gas-phase dissociation AlBr3(SMe2) → AlBr2(SMe2) + Br / ωB97M-V//ωB97X-D3(BJ) (remark: not checked against measurements) / bond strength (BDE, 0 K): 4.51 eV
bare Mo(110), reaction [C4H9O3P]H* + Mo(NtBu)2(NMe2)2 → [C4H9O3P]Mo(NtBu)2(NMe2)* + HNMe2 (Mo(NtBu)2(NMe2)2 = bis(tert-butylimido)bis(dimethylamido)molybdenum) at a full inhibitor layer of butylphosphonic acid (bound by BuPO3H2 → PC4H10O3* + ½ H2; 5.9 per nm²), less one molecule per cell,, 1.54 nm² cell, gas at 10 Pa / transition-state theory on r2SCAN+rVV10 (remark: not checked against measurements; from a constrained structure, not a true saddle; the reference layer relaxed to a lower form; with estimated vibrations) / kB T² d ln k/dT for the reaction from the adsorbed state at 250 °C: 4.48 eV / log₁₀ of the Arrhenius prefactor for the surface reaction starting from the adsorbed state, in s⁻¹, at 250 °C: 9.5 / lg(k/s⁻¹) for the reaction starting from the adsorbed state, 250 °C: -33.6 / log10 of the reaction probability at 250 °C: -47.9
EtCpH adsorbed on hydroxylated α-Al2O3(0001), with 15.3 bridging OH per nm², coverage 0.73 per nm², intact / r2SCAN+rVV10 / adsorbate charge state from Bader charge analysis (net charge, electron gain negative): 0.03 e / adsorbate-induced shift of the vacuum level: 0.00 eV
amorphous InGaZnO4 of low density (5.24 g/cm³), O atom (neighbours Zn at 2.04 Å (which has 4 O), In at 2.08 Å (5 O), In at 2.14 Å (5 O), In at 2.16 Å (6 O)), defect-free, quenched sample 4 / r2SCAN (remark: not checked against measurements; a learned potential made the glass) / initial-state O 1s core-level binding energy shift relative to the O average in the defect-free film: -0.18 eV